Simulation summary

We ran r2SCAN on Sn2PdAg in P-3m1, trigonal and found that its volume per atom is 21.5 A^3/atom.
When A15 Ta3Si in Pm-3n, cubic is calculated with PBE+rVV10L, the DOS within ~0.2 eV of EF is 1.069 states/eV per atom.
When Al3Cu2Ir in P4/mmm, tetragonal is calculated with PBEsol, the volume per atom is 13.1 A^3/atom.
We ran PBEsol on TaHfC2 in P-6m2, hexagonal and found that its E_form is -0.59 eV per atom.